First-principles data

Calculations on HgPbZn$_2$S$_3$Se (Cm) with hybrid DFT (HSE06) yield an effective mass of electrons of 0.30 mₑ.
With vdW-DF2, we obtain for FeB$_2$ (P6/mmm) (remark: doubtful: it relaxed to a cell whose proportions differ from the given one's by over 8%) an electronic DOS in a window of about ±0.2 eV centered on the Fermi energy of 0.910 states/eV per atom, an avg. Fermi velocity v$_F$ of 2.212 10⁵ m/s, a near-E$_F$ spin polarization of -58.67 %, a Hill shear modulus of 73.22 GPa, an aggregate Young's modulus Y (VRH) of 197.4 GPa and a C$_{11}$ of 440.9 GPa.
With sX-LDA, we obtain for KCuBi$_2$O$_2$Se$_2$ (P$\bar{4}$m2) (on the lattice of AgCuBi2O2Se2) a computed minimum vertical band gap of 2.085 eV.
With DFT (r2SCAN), we obtain for CaFePdGe2 (I-4m2) (remark: not the ground state) a magnetic moment per atom of 0.59 μB/atom.
Calculations on W$_2$MnPtNi$_2$ (P4mm) (-1.6% biaxial strain in the (100) plane) with PBEsol+DMFT yield a max. long-lived d moment (PM state) of 2.479 μ_B and a maximum equal-time d-shell moment of 2.982 μ_B.
Calculations on TiNiPt2AlGa (Amm2) with DFT (r2SCAN) yield an atomic volume of 14.2 Å³ per atom.
With DFT (PBEsol), we obtain for Cd$_2$PtSn (Cmc2$_1$) (-0.5% uniaxial strain along [001]) an atomic volume of 20.2 Å³ per atom.
With MACE-MPA-0 (machine-learned potential), we obtain for MgLa$_2$C$_2$ (I4/mmm) an atomic volume of 21.0 Å³ per atom.
Calculations on Ag$_5$Cu$_4$Ge$_2$Sb (P3m1) with DFT (PBEsol) yield a calculated density of 9.117 g/cm³, an average nearest-neighbor distance ⟨d$_{NN}$⟩ of 2.567 Å, a lattice parameter a of 4.327 Å, a length of lattice vector c of 11.91 Å and an average Ag-site bond length (first coordination sphere) of 2.909 Å.
Calculations on LuGaB2O6 (R-3) (+3% biaxial strain in the (0001) plane) with DFT (r2SCAN) yield an effective mass of electrons of 0.56 mₑ.
Calculations on Ni8As2P (C2/m) (-1.6% biaxial strain in the (001) plane) with MACE-MPA-0 (machine-learned potential) yield a strain-induced change in total energy of 4.350 meV per atom and an average in-plane stress (tensile positive) of -3.810 GPa.
Calculations on PbZnTe$_2$ (R3m) (+1% biaxial strain in the (0001) plane) with HSE06+D3 yield a lattice parameter a of 4.393 Å, a length of lattice vector c of 25.49 Å, a calculated density of 6.170 g/cm³, an average nearest-neighbor distance ⟨d$_{NN}$⟩ of 2.786 Å, a shortest center-to-vertex distance in the Zn coordination polyhedron of 2.587 Å and a largest Zn–ligand distance in the first coordination shell of 2.982 Å.
Calculations on Cr$_3$Au$_5$ (Cmmm) (at 6 GPa) with DFT (PBEsol) (remark: not the ground state) yield a largest Cr–ligand distance in the first coordination shell of 3.082 Å and a ΔV/V of -3.964 %.
Calculations on RuSn$_2$ (I4/mcm) with hybrid DFT (HSE06) yield a computed bandgap energy of 0.00 eV.
Calculations on CaSnC2O6 (R-3) with hybrid DFT (HSE06) yield a computed minimum vertical band gap of 4.840 eV and a median photon energy hν for optical transitions of 8.799 eV.
Calculations on Nb6MoRu (I4/mmm) (+3.6% shear strain between [110] and [001]) with DFT (LDA) yield an electronic DOS in a window of about ±0.2 eV centered on the Fermi energy of 0.661 states/eV per atom.
Calculations on MnFe$_5$PtNi (Amm2) with MACE-MPA-0 (machine-learned potential) yield a compression modulus of 171 GPa.
With TPSS, we obtain for Ag$_2$HgZrS$_2$Te$_2$ (C2) (remark: doubtful: it includes the strain energy of another functional's geometry) a formation energy per atom of -0.36 eV/atom.
Calculations on MgRh4ZnGa2 (I-4m2) with DFT (PBEsol) yield a formation energy per atom of -0.65 eV/atom.
Calculations on ordered K$_{1.5}$Na$_{0.5}$AuAs (Pm) (at 8 GPa) with hybrid DFT (HSE06) yield a largest As–ligand distance in the first coordination shell of 2.480 Å and a ΔV/V of -18.67 %.
Calculations on BiGa$_2$AlN$_4$ (Fmm2) with DFT (PBEsol) (remark: doubtful: it relaxed to a cell whose proportions differ from the given one's by over 8%) yield an atomic volume of 13.0 Å³ per atom.
Calculations on Mg$_2$Si (Pnma) (+1.6% uniaxial strain along [001]) with BEEF-vdW yield an electronic DOS in a window of about ±0.4 eV centered on the Fermi energy of 0.228 states/eV per atom, a strain-induced change in total energy of 1.805 meV per atom and a longitudinal stress in uniaxial tension (+) or compression (−) of 1.641 GPa.
With DFT (r2SCAN), we obtain for Y$_4$HfAu$_5$ (P4/mmm) a formation energy per atom of -0.84 eV/atom.
With r2SCANh, we obtain for Ag$_2$ZnSnS$_4$ (I$\bar{4}$2m) a computed minimum vertical band gap of 1.284 eV and a median photon energy hν for optical transitions of 6.281 eV.
Calculations on NbMn$_2$Ga (Fm$\bar{3}$m) (spins ferromagnetic) with AM05 yield a magnetic moment per atom of 0.50 μB/atom.
Calculations on Mo3Rh (Pm-3n) with SCAN+rVV10 yield an electronic DOS in a window of about ±0.2 eV centered on the Fermi energy of 1.217 states/eV per atom.
Calculations on In2AlAs3 (I4/mmm) (on the lattice of In2GaAs3) with hybrid DFT (HSE06) yield an electronic DOS in a window of about ±0.2 eV centered on the Fermi energy of 0.431 states/eV per atom.
With DFT (r2SCAN), we obtain for CaPbSeS (P4mm) a θ$_D$ from elastic constants of 267.1 K.
Calculations on ordered HgS$_{0.25}$Se$_{0.5}$Te$_{0.25}$ (P2/m) (on the lattice of Pb4SSe2Te) with hybrid DFT (HSE06) yield a computed bandgap energy of 0.00 eV.
Calculations on YScRh$_2$Te$_2$ (P$\bar{4}$m2) with DFT (r2SCAN) yield an orientationally averaged effective hole mass (harmonic average) of 0.179 mₑ.
With HSE12s, we obtain for Pb$_3$SnSe$_4$ (I4/mmm) (remark: doubtful: the gap is so narrow that the bands may be crossed or inverted) a computed minimum vertical band gap of 0.143 eV.
With SevenNet-l3i5 (machine-learned potential), we obtain for Nb$_3$Cr (P6$_3$/mmc) an atomic volume of 17.1 Å³ per atom.